Simulation summary

crystal & space group & method & result \\
\hline
ZrI & R-3m & r2SCAN+rVV10 & plasmonic quality −ε1/ε2 at 633 nm 0.00; reflectance at 633 nm 35 %; transmittance of daylight through a film 10 nm thick 33 %; contrast of the reflectance between polarisations at 633 nm 1 points \\
dititanium trioxide & P$\bar{4}$m2, No. 115 & r2SCAN+rVV10 & plasmonic quality −ε1/ε2 at 633 nm 0.26; reflectance at 633 nm 51 %; contrast of the reflectance between polarisations at 633 nm 13 points; transmittance of daylight through a film 10 nm thick 49 % \\
WC-type zirconium monotelluride & - & r2SCAN+rVV10 & plasmonic quality −ε1/ε2 at 633 nm 0.00; reflectance at 633 nm 44 %; transmittance of daylight through a film 10 nm thick 31 %; contrast of the reflectance between polarisations at 633 nm 4 points; mean ε2 of the transitions between bands from 800 to 2500 nm 21.1; mean absorption of a small sphere in water from 700 to 1350 nm 4.3 μm² per μm³ \\
YAsS & Pnma, No. 62 & r2SCAN+rVV10 & plasmonic quality −ε1/ε2 at 633 nm 0.09; reflectance at 633 nm 50 % \\
Sb$_{3}$Te$_{2}$S & P$\bar{3}$m1, No. 164 & r2SCAN+rVV10 & plasmonic quality −ε1/ε2 at 633 nm 0.00; reflectance at 633 nm 60 % \\
Ta$_{2}$WSi$_{6}$ & C222, No. 21 & r²SCAN & plasmonic quality −ε1/ε2 at 633 nm 0.00; reflectance at 633 nm 51 %; transmittance of daylight through a film 10 nm thick 17 % \\
niobium monophosphide & I4$_{1}$md, No. 109 & r²SCAN & plasmonic quality −ε1/ε2 at 633 nm 0.00; reflectance at 633 nm 51 %; transmittance of daylight through a film 10 nm thick 22 %; contrast of the reflectance between polarisations at 633 nm 1 points; mean ε2 of the transitions between bands from 800 to 2500 nm 27.3; mean absorption of a small sphere in water from 700 to 1350 nm 3.9 μm² per μm³ \\
CaHg$_{2}$Pt$_{3}$O$_{6}$ & P$\bar{3}$m1, No. 164 & r2SCAN+rVV10 & plasmonic quality −ε1/ε2 at 633 nm 0.00; reflectance at 633 nm 31 % \\